Computed values

| formula | space group | system | functional | remark | largest screened d-shell local moment in the paramagnetic phase [μ_B] | largest instantaneous d-electron local moment [μ_B] |
|---|---|---|---|---|---|---|
| MnSrCs2I5Br | I4mm, #107 | - | PBEsol+DMFT | - | 4.873 | 4.886 |
| NiWO4 | P2/c | +1.5% biaxial strain in the (010) plane | PBEsol+DMFT | not the ground state | 1.859 | 1.901 |